Q: What does rev-vdW-DF2 give for a stack of two antiparallel SnS2 monolayers slipping from the AbC AcB to the AbC BaC stacking sequence (8 GPa out-of-plane compression, bottom-to-top site notation, anions capitalized) (remark: not checked against measurements; sensitive to the choice of valence shells)?
A: The shear domain wall energy (Frenkel-Kontorova model) is 1.606 eV/nm, the FK-model line energy of a tensile stacking boundary is 2.600 eV/nm and the tensile domain-wall width w from the Frenkel-Kontorova (FK) model is 2.54 nm.

Task: estimate the rev-vdW-DF2 result for the CHOH adsorbate on Ir(211).
Answer: adsorbate net charge from Bader charge analysis -0.08 e, work function change upon adsorption at one adsorbate per 1.09 nm² -0.02 eV and highest harmonic wavenumber of the adsorbate 3346 cm-1

Q: What does DD-r2SCAN give for a complex of a carbon-for-silicon substitution and a vacancy on the oxygen sublattice in quartz (SiO2) in P3_221, trigonal (most favourable atomic arrangement for each defect charge) (remark: the supercell may bias an open shell's anisotropy; depends on the cell's size; not checked against measurements)?
A: The dE_f/dε_∥ ((001) biaxial strain, tension positive, charge state -1, E_F = E_VBM) is 9 meV/%, the dE_f/dε for uniaxial stress ∥ [100] (ε > 0 in tension, q = -1, E_F = E_VBM, min. over orientations) is -79 meV/% and the strain coefficient of the formation energy (tension positive) for uniaxial loading along [100] with free lateral relaxation, most positive over orientations, charge -1, Fermi level at E_V is 47 meV/%.

Task: estimate the r2SCAN+rVV10 result for bis(cyclopentadienyl)ruthenium adsorbed on a full inhibitor layer of acetic acid (bound by AcOH → C2H3O2* + ½ H2; 7.6 per nm²), less one molecule per cell, on clean Ru(0001) surface (simulation cell cross-section 1.57 nm²) (remark: not checked against measurements).
Answer: molecular E_ads, negative for exothermic adsorption -0.51 eV

Task: estimate the HSE06+rVV10 on r2SCAN+rVV10 geometries result for one Co atom on free-standing monolayer 1T-PtSe2 with one Pt vacancy (remark: the same calculation in r2SCAN+rVV10 missed its lab check; may not be converged).
Answer: saddle-point energy for passing through, measured from the free-atom limit -1.72 eV and saddle-point energy for permeation through the sheet, relative to an adatom on the pristine sheet -0.06 eV

Task: estimate the PBEsol on r2SCAN geometries result for glide on (0001) with slip vector 1/3[11-20] in HfB2 in P6/mmm, hexagonal (cut between adjacent atomic planes with a spacing of 1.74 Å) (remark: not checked against measurements).
Answer: γ_usf, relaxed parallel as well as perpendicular to the slip plane 3210 mJ/m²

Task: estimate the B2GP-PLYP-D3(BJ)//ωB97X-D3(BJ) result for gaseous Fe(PF3)3 (name: tris(trifluorophosphine)iron) (remark: not checked against measurements; a ground state's spin is unsure; spin-contaminated).
Answer: anion VDE 2.34 eV

Task: estimate the r2SCAN result for a Ga atom (bonded to 5 O; to 4 O without the defect; 3.20 Å from the defect) at an O vacancy (charge 0; the missing O was bonded to 1 Ga and 3 Zn; nearest metals Zn at 1.5 Å, Zn at 1.6 Å, Zn at 1.9 Å, Ga at 2.6 Å and Zn at 3.1 Å) in a-InGaZnO (In:Ga:Zn = 1:3:6) (remark: such values missed their lab check; a learned potential made the glass; includes a lasting rearrangement of the glass).
Answer: nuclear quadrupole coupling constant C_Q of ⁷¹Ga -11.8 MHz and EFG tensor asymmetry 0.56

Task: estimate the harmonic transition-state theory on r2SCAN+rVV10//rev-vdW-DF2 result for the bond-breaking step that turns adsorbed CO2 into adsorbed CO plus oxygen adatom on Ni/Si-terminated NiSi(111) (remark: the same calculation in rev-vdW-DF2 missed its lab check on barriers).
Answer: log10 of the rate constant of the forward reaction in s⁻¹ at 200 °C 7.5, log10 of the rate constant of the forward reaction in s⁻¹ at 300 °C 8.5, log10 of the rate constant of the forward reaction in s⁻¹ at 400 °C 9.3, log10 of the backward rate constant in site⁻¹ s⁻¹ at 300 °C and unit coverages 2.1 and log10 of the reaction probability per incident gas molecule at 300 °C 0.0

Q: What does r2SCAN+rVV10 on rev-vdW-DF2 geometries give for an ordered monolayer of the alkyne C12H5F17 (R-C≡CH → RCC* + ½ H2, R = 1H,1H,2H,2H-perfluorodecyl) on bare W(110) surface (packing density 2.36 molecules/nm², 1 per supercell) (remark: not checked against measurements)?
A: The ΔE_rxn per molecule (vs uncoated surface + gas, negative if favourable) is -4.96 eV and the surface work function prior to functionalisation is 5.02 eV.

Task: estimate the ωB97M-V//r2SCAN+rVV10 result for the reaction Ge-H* + Ge2H6 → Ge-GeH2(GeH3)* + H2 on 2×1-reconstructed Ge(100) with both atoms of each dimer terminated by one H apiece (simulation cell cross-section 1.28 nm²) (remark: r2SCAN+rVV10 missed its lab check on barriers; a lower path may exist).
Answer: activation energy from the adsorbed state 2.21 eV and ΔE‡ relative to the separated reactants 1.70 eV

Q: What does PBEsol give for PdMgCa in Pnma, orthorhombic (after r2SCAN structural relaxation, unit cell with b < a < c)?
A: The ballistic conductance per unit area across the (111) plane is 0.484 ×10¹⁵ S/m².

Q: What does r2SCAN give for the bound P–vacancy pair, with the vacancy on the Cu site, in Al2Cu in I4/mcm, tetragonal (P coordinated by 2 Cu and 8 Al, vacancy formation energy included, P from PH3 releasing H2, removed Cu referenced to elemental Cu) (remark: not checked against measurements)?
A: The energy of solution ΔE_sol (ZPE not included) is 1.04 eV and the heat of solution with zero-point correction is 0.84 eV.

Q: What does RPBE//rev-vdW-DF2 give for the bond-breaking step that turns adsorbed RhH(PF3)3 into adsorbed Rh(PF3)3 plus hydrogen adatom on Al/Rh-terminated RhAl(110)?
A: The barrier height from the adsorbed reactant to the transition state is 0.10 eV.

Q: What does LDA give for the polar Pca2₁ phase of ZrO2 with 3.12 cat.% Al and F on 1.56% of anion sites (zero stress, single Zr31AlO63F SQS, homogeneous polarization switching via Pbcm, O ions crossing the cation planes) (remark: the same calculation in r2SCAN+rVV10 missed its lab check; real films switch at far lower fields)?
A: The forward-switching intrinsic E_c, from the steepest gradient of the energy–polarization path is 12.5 MV/cm and the intrinsic coercive field for backward switching, from the steepest slope of the energy path is 12.5 MV/cm.

Task: estimate the r2SCAN on r2SCAN+rVV10 geometries result for an unsupported (110) nanosheet comprising 6 cationic layers of t-HfO2 (P42/nmc) (indexed with a = 3.6 Å, b = 3.6 Å, c = 5.2 Å, coverage of 1 HCl per 26 Å² on each surface) (remark: not checked against measurements).
Answer: energy of the parent bulk crystal relative to the bulk monoclinic (P21/c) phase 147.5 meV per cation

Task: estimate the PBEsol result for a single Rh adatom at a B-type step on Rh(111) with 50% Ag in the edge row, at every other site (remark: the adatom is metastable, as it's lower once it enters or rearranges the surface; the added element's arrangement is assumed).
Answer: adsorption energy difference between the foot of the step and the terrace (step minus terrace, negative if the step is favored) -0.922 eV

Task: estimate the r2SCAN result for Mo on Ta's site at the stacking fault on (0001) in TaSi2 in P6222 (with a shift of 1/6[2-1-10]) (remark: not checked against measurements).
Answer: E_seg at the site nearest the fault plane, negative for binding 0.027 eV, segregation energy at the lowest-energy site near the fault (negative = bound) -0.047 eV and change in fault energy per 1% of sites, estimated for a dilute random solid solution -1.0 mJ/m²

Q: What does RPBE on rescaled rev-vdW-DF2 geometries give for As-substituted NbSi2(10-12) (Si-terminated, one Si → As, site depth 4.1 Å) (remark: the same calculation in rev-vdW-DF2 missed its lab check on pure metals)?
A: The substitution energy of As for Si (As referenced to gas-phase AsH3 minus 3/2 H2, Si to solid Si) is -0.01 eV.

Q: What does r2SCAN+rVV10 give for the removal of one surface atom as AlF(g) on initially bare Al(110), after adsorbing 26.7 F per nm² (0.90 nm² cell) (remark: not checked against measurements; a rebuilt layer, which a real surface needn't reach; an upper bound)?
A: The lowest removal energy found among the sites, with any ligands supplied by the surface is 4.53 eV.

Task: estimate the rev-vdW-DF2 result for the molybdenum (321) surface with adsorbed CH2CHCH2 (cell cross-section 1.11 nm^2).
Answer: electron work function at a surface coverage of 0.9 nm⁻² 4.16 eV, q_Bader per adsorbate (average, 0.9 nm⁻²) -0.67 e, electron work function at a surface coverage of 1.8 nm⁻² 3.95 eV, q_Bader per adsorbate (average, 1.8 nm⁻²) -0.71 e, electron work function at a surface coverage of 2.7 nm⁻² 3.60 eV and q_Bader per adsorbate (average, 2.7 nm⁻²) -0.91 e

Task: estimate the PBEsol ΔSCF on r2SCAN+rVV10 geometries result for an O atom (bonded to C; one of 2 alike) of intact adsorbed Mo(CO)6 on bare cubic TaN(100), distorted (coverage 0.65 per nm²) (remark: its lab check passed, but had no case like this; the thin slab distorts; the surface is metastable, as it has a lower form; the slab is probably too thin, so it may be 0.4 eV off; a charge-transfer final state, so the main line may lie higher).
Answer: O 1s binding energy (referenced to the Fermi level, calibrated to one measured line) 532.90 eV

Q: What does r2SCAN give for an O atom (bonded to 2 In and 2 Zn; 3.09 Å from the defect) at an O vacancy holding one H (charge -1; as H on metal; the missing O was bonded to 2 In, 1 Ga and 1 Zn; nearest metals Ga at 2.0 Å, In at 2.2 Å, In at 2.2 Å, Zn at 2.3 Å and In at 3.4 Å) in a-InGaZnO (In:Ga:Zn = 5:1:3) (remark: such values missed their lab check; a learned potential made the glass; it may ionize in a larger cell; metals trap two of the electrons, and in HSE06 such forms are almost never as stable as charge +1)?
A: The C_Q(¹⁷O) is 1.21 MHz and the EFG tensor asymmetry is 0.33.

Task: estimate the r2SCAN+rVV10 result for TiO2 in the rutile structure with Zr occupying 1 of the Ti sites in 8 formula units ((110) epitaxy on IrO2, misfit fully accommodated elastically, film symmetry P1) (remark: not checked against measurements; for one orientation of the dopants).
Answer: ECoN(Zr) 5.7, max. Zr displacement from ideal site 0.18 angstrom and max. O displacement from ideal site 0.18 angstrom